With rev-vdW-DF2//r2SCAN+rVV10, we obtain for the reaction BuSH → SBu* + H* (by S-H scission, opening one of the surface's Si-Ge bonds; BuSH = butanethiol) on Si0.5Ge0.5(100)-(2×1), with one H on each dimer atom (1.22 nm² cell) (remark: r2SCAN+rVV10 missed its lab check on barriers; a higher saddle may lie on the way; one random arrangement of the alloy; the saddle covers only part of the step) an activation barrier relative to the adsorbed state of 1.02 eV and an apparent barrier (transition state vs. separated reactants) of 0.64 eV. With HSE06+rVV10 on r2SCAN+rVV10 geometries, we obtain for single Cs atom on freestanding pristine monolayer ZrS2 in the 1T phase (remark: the same calculation in r2SCAN+rVV10 missed its lab check) a binding strength at the deepest site, measured from the isolated atom (positive if bound) of 3.07 eV. With r2SCAN meta-GGA, we obtain for C at the Σ3 (111)[1-10] symmetric tilt grain boundary in fcc Ir (most stable interstitial site, one solute atom per 0.77 nm²) (remark: this method missed its lab check) a segregation energy with respect to the interstitial solute in bulk Ir (negative if bound) of 0.02 eV. With HSE06 on r2SCAN geometries, we obtain for a Zn atom (bonded to 4 O at 1.87 to 2.09 Å) in melt-quenched amorphous InGaZnO4 (quench rate 270 K/ps) (pristine structure from quench run 4) (remark: such values missed their lab check; a learned potential made the glass) a ⁶⁷Zn NMR quadrupolar coupling parameter C_Q of 34.9 MHz. With ωB97M-V//ωB97X-D3(BJ), we obtain for the gas-phase dissociation Se(OEt)2⁻ → Se(OEt)⁻ + OEt (remark: not checked against measurements; a structure keeps a stray imaginary mode) a dissociation energy at 0 K of 1.30 eV. Calculations on the asymmetric 35.4° grain boundary (1 -4 1)/(-11 -4 5) (Σ27) in bcc Mo with PBEsol + Landauer transport (remark: the same calculation in r2SCAN missed its lab check; a form of nearly equal energy has another resistance) yield a specific resistance of 0.908 fΩ m², a mean reflection coefficient for electrons arriving from the (1 -4 1) grain of 53.7 %, a mean reflection coefficient for electrons arriving from the (-11 -4 5) grain of 53.0 % and a Landauer conductance per unit cross-sectional area of 0.5877 ×10¹⁵ S/m². Calculations on the reaction Co(iPr-dad)2* → Co(CH3CH(CH3)NCHCNCH(CH3)CH3)(iPr-dad)* + H* on Co/Si-terminated CoSi(100) precovered with 20.5 Co per nm² (1.56 nm² cell, iPr-dad: 1,4-diisopropyl-1,4-diazabutadiene) with optB88-vdW//rev-vdW-DF2 (remark: the same calculation in rev-vdW-DF2 missed its lab check on clean surfaces' barriers; a structure isn't fully relaxed; it binds differently on the clean surface) yield a transition-state destabilisation relative to the clean surface, both energies referenced to the gas (positive = less stable) of -1.70 eV. Calculations on an In atom (bonded to 5 O at 2.05 to 2.18 Å) in amorphous In-Zn oxide (In:Zn = 1:3) (defect-free, quenched sample 3) with r2SCAN meta-GGA (remark: such values missed their lab check, which had only other elements; a learned potential made the glass) yield an indium-115 quadrupolar coupling C_Q of 119 MHz and an asymmetry parameter η of the electric field gradient tensor of 0.70. Calculations on an N atom (in a molecule with no bond to the surface; bonded to 2 C and Si; accepting an H bond from O; one of 2 alike) of intact adsorbed SiMe2(NMe2)2 on amorphous SiO2 with 4.1 OH groups/nm² (areal coverage of 0.69 per square nanometer) with HSE06 ΔSCF on r2SCAN+rVV10 geometries (remark: not checked against measurements; one small patch, and a learned potential made the glass; the surface is metastable, as it has a lower form) yield a N 1s CLS (ref.: N bonded to 2 C and 1 Si in BDMADMS gas) of 1.04 eV. Calculations on a Ga-on-As antisite defect (Ga_As) in ZB gallium(III) arsenide (+1 charge state, S = 3/2, nearly tetrahedral (Td) symmetry) with r2SCAN on HSE06 geometries (remark: the ground state is unsure) yield a total net spin on arsenic atoms of 1.19 electrons and a total net spin on gallium atoms of 1.81 electrons. Calculations on GaEt3 adsorbed on hydroxylated wurtzite ZnO(10-10), with 3.0 terminal OH, 3.0 bridging OH and 3.0 H2O per nm² (not dissociated, surface concentration 0.75E14 cm-2) with ωB97M-V//r2SCAN+rVV10 (remark: not checked against measurements) yield a ΔE_ads (negative means binding) of -1.25 eV. With scalar-relativistic r2SCAN, we obtain for an isolated V⁰–Cr⁰ atom pair (lowest-energy spin-unrestricted solution found) an expectation value of the total spin-squared operator S² at r = 1.1 Å of 0.75, an expectation value of the total spin-squared operator S² at r = 1.2 Å of 0.75, an expectation value of the total spin-squared operator S² at r = 1.3 Å of 0.75, an expectation value of the total spin-squared operator S² at r = 1.4 Å of 0.75, an expectation value of the total spin-squared operator S² at r = 1.5 Å of 1.15 and an expectation value of the total spin-squared operator S² at r = 1.6 Å of 1.72.